Calculations on a cadmium-on-copper substitution in La8CoCu2 intermetallic in C2/m (1 in 6) with DFT (PBEsol) yield a density of states within about 0.4 eV of the Fermi energy of 1.208 states/eV per atom.
Calculations on a gallium-on-germanium substitution in ZnCu2GeS2Te2 in Fmm2 (1 in 4) with DFT (PBEsol) yield a density of states within about 0.4 eV of the Fermi energy of 0.185 states/eV per atom.
With DFT (PBEsol), we obtain for a platinum-on-nickel substitution in WNi3 intermetallic in Pm-3n (8.33% Pt) a density of states within about 0.4 eV of the Fermi energy of 0.394 states/eV per atom.
Calculations on Ag2Sr2AsSb in Amm2 with BEEF-vdW yield a density of states within about 0.4 eV of the Fermi energy of 0.078 states/eV per atom.